rev-vdW-DF2 gives the reaction Pt(MeCp)(CH3)3* → Pt(MeCp)(CH3)2* + CH3* on Si-terminated PtSi(011) (axes b < a < c) precovered with 3.8 N(CH3)2 per nm² (cell cross-section 1.58 nm^2) a breaking Pt-C bond distance at the TS of 2.40 angstrom, a modulus of the imaginary harmonic frequency of the transition structure on a rigid slab of 470 cm^-1, a net adsorbate charge at the transition state from Bader analysis of -0.03 e and a zero-point vibrational energy correction to the forward reaction barrier of -0.05 eV.